r²SCAN predicts that Sc6CSb2 (Fm-3m) has an absorptive part of the interband relative permittivity at 0.5 eV of 76, an absorptive part of the interband relative permittivity at 0.75 eV of 39, an absorptive part of the interband relative permittivity at 1 eV of 25, an absorptive part of the interband relative permittivity at 1.25 eV of 17, an absorptive part of the interband relative permittivity at 1.5 eV of 13 and an absorptive part of the interband relative permittivity at 2 eV of 8.8.

r²SCAN gives PtAl (C2/m) an absorptive part of the interband relative permittivity at 3 eV of 14 and an absorptive part of the interband relative permittivity at 5 eV of 9.4.